DFT results

* amorphous InGaZnO4, Ga atom (bonded to 4 O; 3.65 Å from the defect) at interstitial H (charge -1; as H on metal; nearest metals Zn at 1.7 Å, Zn at 1.8 Å, Ga at 3.0 Å, Ga at 3.0 Å and Zn at 3.2 Å): LAK on r2SCAN geometries (remark: such values missed their lab check; a learned potential made the glass; usually not the lowest form at this charge) quadrupole coupling C_Q of ⁷¹Ga -21.3 MHz
* non-crystalline In-Ga oxide of metal composition In:Ga = 1:1, Ga atom (bonded to 4 O; 2.63 Å from the defect) at interstitial H (charge +1; as a hydroxyl; nearest metals Ga at 2.5 Å, Ga at 2.6 Å, In at 2.7 Å, In at 3.0 Å and In at 3.0 Å): HSE06 on r2SCAN geometries (remark: such values missed their lab check; a learned potential made the glass) quadrupole coupling C_Q of ⁷¹Ga 10.0 MHz
* a-In–Ga–Zn–O with cation ratio In:Ga:Zn = 4:2:3, Ga atom (bonded to 5 O at 1.84 to 2.10 Å), defect-free, quenched sample 2: LAK on r2SCAN geometries (remark: such values missed their lab check; a learned potential made the glass) quadrupole coupling C_Q of ⁷¹Ga 13.7 MHz
* amorphous In-Ga-Zn oxide (In:Ga:Zn = 5:1:6), Ga atom (with a share of the trapped electrons; neighbours O at 1.82, 1.86 and 1.91 Å; nearest metal In at 2.71 Å; 1.48 Å from the defect) at an O vacancy (charge 0; the missing O was bonded to 1 In, 1 Ga and 2 Zn; nearest metals Ga at 1.5 Å, In at 2.0 Å, Zn at 2.1 Å, Zn at 2.8 Å and Zn at 2.9 Å): r²SCAN (remark: such values missed their lab check; a learned potential made the glass) quadrupole coupling C_Q of ⁷¹Ga 13.5 MHz, field-gradient asymmetry η 0.28
* non-crystalline In-Ga oxide of metal composition In:Ga = 1:5, Ga atom (bonded to 6 O at 1.92 to 2.06 Å), defect-free, quenched sample 2: r²SCAN (remark: such values missed their lab check; a learned potential made the glass) quadrupole coupling C_Q of ⁷¹Ga 10.3 MHz, field-gradient asymmetry η 0.78
* non-crystalline Ga-Zn oxide of metal composition Ga:Zn = 2:1, Ga atom (neighbours O at 1.87, 1.87, 1.98 and 2.12 Å; H at 1.73 Å; nearest metal Zn at 3.02 Å; 1.63 Å from the defect) at an O vacancy holding two H (charge +2; as one H on metal and a hydroxyl; the missing O was bonded to 3 Ga; nearest metals Ga at 1.6 Å, Ga at 2.0 Å, Ga at 2.3 Å, Zn at 3.1 Å and Ga at 3.2 Å): r²SCAN (remark: such values missed their lab check; a learned potential made the glass) quadrupole coupling C_Q of ⁷¹Ga 12.4 MHz, field-gradient asymmetry η 0.65
* a-In–Ga–Zn–O with cation ratio In:Ga:Zn = 3:1:2, Ga atom (bonded to 4 O; 2.68 Å from the defect) at an O vacancy holding two H (charge +2; as one H on metal and a hydroxyl; the missing O was bonded to 4 In; nearest metals In at 2.0 Å, In at 2.2 Å, In at 2.3 Å, In at 2.5 Å and Ga at 3.5 Å): HSE06 on r2SCAN geometries (remark: such values missed their lab check; a learned potential made the glass; includes a lasting rearrangement of the glass) quadrupole coupling C_Q of ⁷¹Ga -15.4 MHz
* a-In–Ga–Zn–O with cation ratio In:Ga:Zn = 2:1:1, Ga atom (with a share of the trapped electrons; neighbours O at 1.85, 1.87 and 1.90 Å; nearest metal In at 2.80 Å; 1.52 Å from the defect) at an O vacancy holding one H (charge -1; as H on metal; the missing O was bonded to 2 In and 1 Ga; nearest metals Ga at 1.5 Å, In at 1.7 Å, In at 2.3 Å, Ga at 3.8 Å and In at 3.9 Å): HSE06 on r2SCAN geometries (remark: such values missed their lab check; a learned potential made the glass; metals trap two of the electrons, and in HSE06 such forms are almost never as stable as charge +1) quadrupole coupling C_Q of ⁷¹Ga -8.8 MHz, field-gradient asymmetry η 0.76
* a-In–Ga–Zn–O with cation ratio In:Ga:Zn = 2:2:1, Ga atom (bonded to 5 O; 3.98 Å from the defect) at interstitial H (charge +1; as a hydroxyl; nearest metals Zn at 2.5 Å, Zn at 2.6 Å, Ga at 2.7 Å, In at 2.7 Å and In at 2.9 Å): LAK on r2SCAN geometries (remark: such values missed their lab check; a learned potential made the glass) quadrupole coupling C_Q of ⁷¹Ga -17.2 MHz
* amorphous Ga-Zn oxide (Ga:Zn = 1:2), Ga atom (bonded to 5 O; 3.73 Å from the defect) at an O vacancy (charge 0; the missing O was bonded to 2 Ga and 1 Zn; nearest metals Ga at 1.5 Å, Ga at 1.6 Å, Zn at 2.0 Å, Zn at 2.7 Å and Zn at 3.6 Å): HSE06 on r2SCAN geometries (remark: such values missed their lab check; a learned potential made the glass; the sign means little, as η is near 1) quadrupole coupling C_Q of ⁷¹Ga 31.8 MHz
* amorphous In-Ga-Zn oxide (In:Ga:Zn = 1:3:6), Ga atom (bonded to 4 O; 3.05 Å from the defect) at an O vacancy (charge 0; the missing O was bonded to 1 Ga and 3 Zn; nearest metals Zn at 2.1 Å, Zn at 2.1 Å, Zn at 2.5 Å, Ga at 2.6 Å and Ga at 3.1 Å): HSE06 on r2SCAN geometries (remark: such values missed their lab check; a learned potential made the glass) quadrupole coupling C_Q of ⁷¹Ga 24.8 MHz
* non-crystalline In-Ga oxide of metal composition In:Ga = 3:1, Ga atom (bonded to 4 O; 2.90 Å from the defect) at an O vacancy holding one H (charge -1; as H on metal; the missing O was bonded to 1 In and 2 Ga; nearest metals Ga at 1.8 Å, In at 2.0 Å, Ga at 2.7 Å, Ga at 3.0 Å and Ga at 3.5 Å): r²SCAN (remark: such values missed their lab check; a learned potential made the glass; it may ionize in a larger cell; metals trap two of the electrons, and in HSE06 such forms are almost never as stable as charge +1; the sign means little, as η is near 1) quadrupole coupling C_Q of ⁷¹Ga -10.8 MHz, field-gradient asymmetry η 0.94
* non-crystalline In-Ga oxide of metal composition In:Ga = 1:2, Ga atom (bonded to 5 O; to 4 O without the defect; 2.50 Å from the defect) at interstitial H (charge -1; as a hydroxyl; nearest metals Ga at 2.5 Å, In at 2.6 Å, Ga at 2.6 Å, In at 2.8 Å and Ga at 2.9 Å): LAK on r2SCAN geometries (remark: such values missed their lab check; a learned potential made the glass; metals trap two of the electrons, and in HSE06 such forms are almost never as stable as charge +1; includes a lasting rearrangement of the glass) quadrupole coupling C_Q of ⁷¹Ga -13.8 MHz
* a-In–Ga–Zn–O with cation ratio In:Ga:Zn = 1:3:2, Ga atom (bonded to 5 O; to 4 O without the defect; 3.64 Å from the defect) at an O vacancy (charge 0; the missing O was bonded to 2 In and 1 Ga; nearest metals Ga at 1.6 Å, In at 1.7 Å, In at 2.2 Å, Zn at 2.7 Å and Ga at 2.7 Å): LAK on r2SCAN geometries (remark: such values missed their lab check; a learned potential made the glass) quadrupole coupling C_Q of ⁷¹Ga 25.8 MHz
* glassy Ga2O3, Ga atom (bonded to 5 O; 2.96 Å from the defect) at an O vacancy holding one H (charge +1; as H on metal; the missing O was bonded to 3 Ga; nearest metals Ga at 1.8 Å, Ga at 1.9 Å, Ga at 2.4 Å, Ga at 3.3 Å and Ga at 3.6 Å): LAK on r2SCAN geometries (remark: such values missed their lab check; a learned potential made the glass) quadrupole coupling C_Q of ⁷¹Ga 13.6 MHz
* a-In–Ga–Zn–O with cation ratio In:Ga:Zn = 1:2:1, Ga atom (bonded to 5 O; 3.10 Å from the defect) at an O vacancy (charge 0; the missing O was bonded to 2 Ga and 1 Zn; nearest metals Zn at 1.6 Å, Ga at 1.6 Å, Ga at 1.6 Å, Ga at 3.1 Å and Ga at 3.3 Å): LAK on r2SCAN geometries (remark: such values missed their lab check; a learned potential made the glass) quadrupole coupling C_Q of ⁷¹Ga -11.2 MHz
* non-crystalline Ga-Zn oxide of metal composition Ga:Zn = 1:1, Ga atom (bonded to 4 O; 2.96 Å from the defect) at interstitial H (charge -1; as H on metal; nearest metals Ga at 1.6 Å, Ga at 2.2 Å, Ga at 3.0 Å, Zn at 3.1 Å and Zn at 3.3 Å): LAK on r2SCAN geometries (remark: such values missed their lab check; a learned potential made the glass; usually not the lowest form at this charge) quadrupole coupling C_Q of ⁷¹Ga 23.8 MHz
* amorphous In-Ga-Zn oxide (In:Ga:Zn = 1:4:1), Ga atom (bonded to 5 O; 2.39 Å from the defect) at an O vacancy holding two H (charge 0; as two H on metals; the missing O was bonded to 3 Ga; nearest metals Ga at 1.8 Å, Ga at 2.0 Å, Ga at 2.4 Å, Ga at 2.8 Å and Zn at 3.2 Å): HSE06 on r2SCAN geometries (remark: such values missed their lab check; a learned potential made the glass) quadrupole coupling C_Q of ⁷¹Ga 21.3 MHz
* a-In–Ga–Zn–O with cation ratio In:Ga:Zn = 3:1:1, Ga atom (bonded to 4 O; 3.78 Å from the defect) at interstitial H (charge -1; as a hydroxyl; nearest metals Ga at 2.5 Å, In at 2.7 Å, In at 3.0 Å, In at 3.0 Å and In at 3.3 Å): LAK on r2SCAN geometries (remark: such values missed their lab check; a learned potential made the glass; it may ionize in a larger cell; metals trap two of the electrons, and in HSE06 such forms are almost never as stable as charge +1; includes a lasting rearrangement of the glass; the sign means little, as η is near 1) quadrupole coupling C_Q of ⁷¹Ga -23.6 MHz
* a-In–Ga–Zn–O with cation ratio In:Ga:Zn = 2:3:1, Ga atom (bonded to 4 O; 3.74 Å from the defect) at an O vacancy holding one H (charge -1; as H on metal; the missing O was bonded to 2 In and 1 Ga; nearest metals Ga at 1.8 Å, In at 2.2 Å, In at 2.2 Å, Ga at 3.4 Å and In at 3.5 Å): LAK on r2SCAN geometries (remark: such values missed their lab check; a learned potential made the glass; it may ionize in a larger cell; metals trap two of the electrons, and in HSE06 such forms are almost never as stable as charge +1; includes a lasting rearrangement of the glass; the sign means little, as η is near 1) quadrupole coupling C_Q of ⁷¹Ga 8.9 MHz